Simulation summary

We ran r²SCAN on HSE06 geometries on the Cu_Zn defect in ZnO (Q = +1, S = 1, ~C1) and found that its net spin magnetization summed over all Cu sites is 0.90 electrons, its net spin magnetization summed over all O sites is 1.00 electrons and its net spin magnetization summed over all Zn sites is 0.11 electrons.

When the Cu_Hf defect in HfZrO₄ in Pc (polar orthorhombic polymorph, (001) planes occupied alternately by hafnium and zirconium, defect with net charge +2, electron spin 3/2 and symmetry close to C1) is calculated with r²SCAN on HSE06 geometries (remark: a lower, rearranged state exists), the net spin magnetization summed over all Cu sites is 0.01 electrons, the net spin magnetization summed over all Hf sites is -0.04 electrons, the net spin magnetization summed over all O sites is 3.08 electrons and the net spin magnetization summed over all Zr sites is -0.05 electrons.

When the Cu_Si defect in sinoite (Si₂N₂O) (Q = -1, S = 1, ~C1) is calculated with DD-PBE0 on HSE06 geometries, the net spin magnetization summed over all Cu sites is 1.03 electrons, the net spin magnetization summed over all N sites is 0.79 electrons, the net spin magnetization summed over all O sites is 0.13 electrons and the net spin magnetization summed over all Si sites is 0.05 electrons.

We ran DD-PBE0 on HSE06 geometries on interstitial Cu in alpha-quartz SiO2 in P3221 (charge +2, spin 1/2, about C1 symmetry) and found that its net spin magnetization summed over all Cu sites is 0.85 electrons, its net spin magnetization summed over all O sites is 0.15 electrons and its net spin magnetization summed over all Si sites is 0.00 electrons.

When the Cu_Ge defect in argutite (GeO₂) (charge -1, spin 1, about D2h symmetry) is calculated with r²SCAN on HSE06 geometries, the net spin magnetization summed over all Cu sites is 1.07 electrons, the net spin magnetization summed over all Ge sites is 0.01 electrons and the net spin magnetization summed over all O sites is 0.92 electrons.

When the Cu_Ga defect in β-Ga₂O₃ (charge 0, spin 1, on the Ga site with 6 O at a mean 2.00 Å, about Cs symmetry) is calculated with DD-PBE0 on HSE06 geometries, the net spin magnetization summed over all Cu sites is 1.11 electrons, the net spin magnetization summed over all Ga sites is 0.01 electrons and the net spin magnetization summed over all O sites is 0.88 electrons.

When Cu on Ga's site in wurtzite GaN in P63mc (charge -1, spin 1/2, about Cs symmetry) is calculated with r²SCAN on HSE06 geometries, the net spin magnetization summed over all Cu sites is 0.61 electrons, the net spin magnetization summed over all Ga sites is 0.01 electrons and the net spin magnetization summed over all N sites is 0.38 electrons.

We ran r²SCAN on HSE06 geometries on the Cu_Ti defect in anatase TiO₂ in I4₁/amd (net charge 0, spin state S = 3/2, defect symmetry ~C2v) (remark: a lower, rearranged state exists) and found that its net spin magnetization summed over all Cu sites is 1.02 electrons, its net spin magnetization summed over all O sites is 1.99 electrons and its net spin magnetization summed over all Ti sites is -0.01 electrons.

We ran DD-PBE0 on HSE06 geometries on the Cu_Si defect in zinc-blende SiGe in F-43m (ordered alloy, charge state -2, S = 1/2, approximately Cs symmetry) and found that its net spin magnetization summed over all Cu sites is 0.19 electrons, its net spin magnetization summed over all Ge sites is 0.50 electrons and its net spin magnetization summed over all Si sites is 0.32 electrons.

We ran r²SCAN on HSE06 geometries on Cu on Zr's site in monoclinic ZrO2 in P21/c (charge +2, spin 3/2, about C1 symmetry) (remark: a lower, rearranged state exists; the ground state is unsure) and found that its net spin magnetization summed over all Cu sites is 0.04 electrons, its net spin magnetization summed over all O sites is 3.08 electrons and its net spin magnetization summed over all Zr sites is -0.12 electrons.

When the Cu_Si defect in Si (charge state +1, S = 1, approximately C_3v symmetry) is calculated with PBEsol on HSE06 geometries (remark: the ground state is unsure), the net spin magnetization summed over all Cu sites is 0.28 electrons and the net spin magnetization summed over all Si sites is 1.72 electrons.

When the Cu_Ti defect in tetragonal SrTiO₃ (spin-1/2 center with charge -2 and roughly C1 symmetry) is calculated with PBEsol on HSE06 geometries (remark: some of the distortion may be the host's own), the net spin magnetization summed over all Cu sites is 0.62 electrons, the net spin magnetization summed over all O sites is 0.35 electrons, the net spin magnetization summed over all Sr sites is -0.01 electrons and the net spin magnetization summed over all Ti sites is 0.04 electrons.